DFT results

vacant O site near the interface of orthorhombic-phase Hf₀.₅Zr₀.₅O₂(100) on amorphous SiO₂, 3.0 Å into the orthorhombic Hf₀.₅Zr₀.₅O₂ layer from interface 2, coordinated by 2 Hf plus 1 Zr by HSE06 (remark: one site in one model; shallow levels aren't counted) => stable charge q for EF at the VBM of orthorhombic Hf₀.₅Zr₀.₅O₂ 2 e, favoured charge state with the Fermi level at the conduction band edge of orthorhombic Hf₀.₅Zr₀.₅O₂ 0.00 e